2H-VS2
functional: PBE+D3(BJ)
density of states within about 0.2 eV of the Fermi energy: 0.455 states/eV per atom
DOS spin polarization near EF: -35.13 %
largest on-site spin moment: 0.715 Bohr magnetons

NbCrGe (space group P-62m, hexagonal), (10-10) face, thickness t = 17.4 Å
functional: PBEsol
remark: doubtful
density of states within about 0.2 eV of the Fermi energy: 0.735 states/eV per atom

ZrTi2N3 (space group P-3m1, trigonal), (10-10) face, thickness t = 10.6 Å
functional: r2SCAN
density of states within about 0.2 eV of the Fermi energy: 0.451 states/eV per atom

ZrMoS4 (space group Pmma, orthorhombic), two-dimensional structure, 1-layer slab
functional: LDA
density of states within about 0.2 eV of the Fermi energy: 0.584 states/eV per atom

NbSnS4 (space group C2/m), sheet, 1 layer
functional: PBE+D3(BJ)
density of states within about 0.2 eV of the Fermi energy: 0.446 states/eV per atom

Zr2CO (space group P4/mmm, tetragonal), (110) face, thickness t = 4.6 Å
functional: r2SCAN
density of states within about 0.2 eV of the Fermi energy: 0.448 states/eV per atom

CoAl (space group P-6m2, hexagonal), (11-20) face, thickness t = 5.4 Å
functional: LDA
density of states within about 0.2 eV of the Fermi energy: 0.980 states/eV per atom
largest on-site spin moment: 0.865 Bohr magnetons

Ag (space group R-3m, rhombohedral)
functional: vdW-DF-cx
density of states within about 0.2 eV of the Fermi energy: 0.278 states/eV per atom
Fermi-surface average of vF: 13.31 10⁵ m/s